formula  system  functional  remark  result
clean (10-10) surface of AlN  surface N atom (bonded to H and 3 Al; level with the adsorbate-free surface's top heavy atom) beside reacted HCOOH (split into CHO2 (on Al) and H (on N)), coverage 1.08 per nm²  HSE06 ΔSCF on r2SCAN+rVV10 geometries  its lab check passed, but had no case like this; other products may be lower  core-level N 1s binding energy (from the vacuum level of the adsorbate-free surface, calibrated to one measured line) 402.92 eV; core-level N 1s binding-energy shift (relative to the substrate's own line) 1.80 eV
α-cristobalite SiO2(101) with 4.9 single silanols per nm²  N atom (in C6H18HfN3; bonded to 2 H and Hf; accepting an H bond from O) of the adsorbed product of the step O-Hf(NEtMe)3* + NH3 → O-Hf(NH2)(NEtMe)2* + HNEtMe (earlier: Hf(NEtMe)4 binds at O-H and loses NEtMe as HNEtMe), coverage 0.61 per nm²  HSE06 ΔSCF on r2SCAN+rVV10 geometries  its lab check passed, but had no case like this; the product may have lower forms  core-level N 1s binding energy (from the vacuum level of the adsorbate-free surface, calibrated to one measured line) 403.47 eV
monoclinic HfO2(-111) hydroxylated to 2.3 bridged and 2.3 terminal OH groups/nm²  N atom (bonded to 2 C and Zr; accepting an H bond from O; one of 2 alike) of intact adsorbed ZrCp(NMe2)3, coverage 0.76 per nm²  r2SCAN ΔSCF on r2SCAN+rVV10 geometries  its lab check passed, but had no case like this  core-level N 1s binding energy (from the vacuum level of the adsorbate-free surface, calibrated to one measured line) 403.11 eV
bare Rh(111) surface  N atom (bonded to H and 2 C, and to Rh of the surface) of intact adsorbed pyrrole, coverage 1.01 per nm²  PBEsol ΔSCF on r2SCAN+rVV10 geometries  its lab check passed, but had no case like this  core-level N 1s binding energy (from the Fermi level, calibrated to one measured line) 400.29 eV
hydroxylated α-Al2O3(0001) (15.3 bridging OH/nm²)  N atom (bonded to 2 C and Zr; accepting an H bond from O; one of 3 alike) of intact adsorbed Zr(NMe2)4, coverage 0.73 per nm²  HSE06 ΔSCF on r2SCAN+rVV10 geometries  its lab check passed, but had no case like this  core-level N 1s binding energy (from the vacuum level of the adsorbate-free surface, calibrated to one measured line) 401.96 eV
clean (110) surface of RuAl  N atom (bonded to 2 C and Hf, and to Ru of the surface; one of 2 alike) of intact adsorbed HfCp(NMe2)3, coverage 1.00 per nm²  PBEsol ΔSCF on r2SCAN+rVV10 geometries  its lab check passed, but had no case like this; partly dissociated, with a bond stretched by over 18%; at best metastable, as a reacted form is lower  core-level N 1s binding energy (from the Fermi level, calibrated to one measured line) 398.74 eV
β-Si3N4(0001) termination carrying 6.0 NH2 + 6.0 NH per nm²  N atom (in C7H13N2Zr; bonded to 2 C and Zr; accepting an H bond from N) of the adsorbed product of the step N-Zr(C5H5)(NMe2)2* + NH3 → N-Zr(C5H5)(NH2)(NMe2)* + HNMe2 (earlier: ZrCp(NMe2)3 binds at N-H and loses NMe2 as HNMe2), coverage 0.67 per nm²  PBEsol ΔSCF on r2SCAN+rVV10 geometries  its lab check passed, but had no case like this; the product may have lower forms  core-level N 1s binding energy (from the vacuum level of the adsorbate-free surface, calibrated to one measured line) 401.93 eV; core-level N 1s binding-energy shift (relative to the substrate's own line) 1.38 eV
amorphous HfO2 between TiN(001) electrodes with 5.2 more O per nm²  N atom (bonded to 4 Ti at 1.98 to 2.07 Å; 2.2 Å from the defect's centre; in the electrode's outer plane) at a Ti vacancy (in the electrode's outer plane) in a stack  PBEsol ΔSCF on r2SCAN geometries  atoms' shifts narrowly missed their lab check; one small model of the interface; the stack has a lower, rebuilt form; atoms move off their sites  core-level N 1s binding energy (from the Fermi level, calibrated to one measured line) 396.10 eV; core-level N 1s binding-energy shift (relative to the mean line inside the electrode without the defect) -1.39 eV; initial-state part of the N 1s shift (relative to the mean line inside the electrode without the defect) -1.40 eV; final-state (screening) part of the N 1s shift (relative to the mean line inside the electrode without the defect) 0.01 eV
H-covered Ru(0001) (θ = 1 ML, fcc sites)  N atom (bonded to 2 C) of intact adsorbed 1,2,4-triazole, coverage 0.99 per nm²  RPBE ΔSCF on r2SCAN+rVV10 geometries  its lab check passed, but had no case like this; a charge-transfer final state, so the main line may lie higher  core-level N 1s binding energy (from the Fermi level, calibrated to one measured line) 399.01 eV
bare cubic TaN(100), distorted  surface N atom (bonded to 4 Ta, and to Si of the adsorbate; 0.3 Å above the adsorbate-free surface's top heavy atom) beside intact adsorbed SiMe2(NMe2)2, coverage 0.65 per nm²  PBEsol ΔSCF on r2SCAN+rVV10 geometries  its lab check passed, but had no case like this; the thin slab distorts; the surface is metastable, as it has a lower form; partly dissociated, with a bond stretched by over 18%; the slab is probably too thin, so it may be 0.4 eV off  core-level N 1s binding energy (from the Fermi level, calibrated to one measured line) 398.27 eV; core-level N 1s binding-energy shift (relative to the substrate's own line) -0.37 eV
bare a-InGaZnO4 surface  N atom (bonded to H and 2 Si, and to Ga of the surface; donating an H bond to O) of intact adsorbed SiMe3(NHSiMe3), coverage 0.86 per nm²  r2SCAN ΔSCF on r2SCAN+rVV10 geometries  its lab check passed, but had no case like this; one small patch, and a learned potential made the glass; a bond of the surface opens  core-level N 1s binding energy (from the vacuum level of the adsorbate-free surface, calibrated to one measured line) 404.59 eV
O-enriched TiN(001)/monoclinic ZrO2(010)/TiN(001) heterostructure (O excess of 5.5 nm⁻²)  N atom (bonded to 5 Ti at 2.03 to 2.27 Å; 3.1 Å from the defect's centre; in the electrode's outer plane) at interstitial O (1.8 Å into the monoclinic ZrO2(010) from the electrode's outer plane) in a stack  PBEsol ΔSCF on r2SCAN geometries  atoms' shifts narrowly missed their lab check; one small model of the interface; includes a wider rearrangement of the stack  core-level N 1s binding energy (from the Fermi level, calibrated to one measured line) 396.48 eV; core-level N 1s binding-energy shift (relative to the mean line inside the electrode without the defect) -0.92 eV; initial-state part of the N 1s shift (relative to the mean line inside the electrode without the defect) -0.90 eV; final-state (screening) part of the N 1s shift (relative to the mean line inside the electrode without the defect) -0.02 eV
gaseous tetrakis(ethylmethylamido)hafnium (Hf(NEtMe)4)  N atom (bonded to 2 C and Hf; one of 4 alike), isolated molecule  HSE06 ΔSCF on r2SCAN+rVV10 geometries  its lab check passed, but lacked some of these elements  core-level N 1s binding energy (from the vacuum level, calibrated to one measured line) 402.82 eV; core-level N 1s binding-energy shift (relative to N bonded to 3 H in gaseous NH3) -2.70 eV
pristine p(2×2)-reconstructed Si(100) with buckled dimers  N atom (in C2H6N; bonded to 2 C, and to Si of the surface) of reacted Sn(NMe2)4 (split into C6H18N3Sn (on Si) and C2H6N (on Si)), coverage 0.85 per nm²  HSE06 ΔSCF on r2SCAN+rVV10 geometries  its lab check passed, but had no case like this; other products may be lower  core-level N 1s binding energy (from the vacuum level of the adsorbate-free surface, calibrated to one measured line) 403.50 eV
Mo(110), with half a layer of O in threefold hollows (2×1)  N atom (in C9H17HfN2; bonded to 2 C and Hf) of reacted HfCp(NMe2)3 (split into C9H17HfN2 (on Mo and O) and C2H6N (on Mo)), coverage 0.89 per nm²  PBEsol ΔSCF on r2SCAN+rVV10 geometries  its lab check passed, but had no case like this; other products may be lower; the hole is probably overscreened in this small cell  core-level N 1s binding energy (from the Fermi level, calibrated to one measured line) 398.10 eV
SiO2/Si3N4  mean line of the regular N atoms inside the amorphous Si3N4 in a stack  r2SCAN ΔSCF on HSE06 geometries  one small model of the interface  core-level N 1s binding energy (from the valence band maximum of amorphous Si3N4, calibrated to one measured line) 396.47 eV
fully NH-covered TiN(111), with NH on the N sites that continue the bulk lattice  -  r2SCAN ΔSCF on r2SCAN+rVV10 geometries  its lab check passed, but had no case like this; an idealized termination  core-level N 1s binding energy (interior line, in the bulk, from the Fermi level, calibrated to one measured line) 397.22 eV